Crystal; Space group; Case; Method; γ_surf [J m⁻²]
Mn3CoSi4; R3; (01-12) surface; r²SCAN; 1.78